Simulation summary

compound  symmetry  system  method  work function [eV]
orthorhombic DyCoSi2(100) surface  Cmcm  no spin  r2SCAN meta-GGA  4.18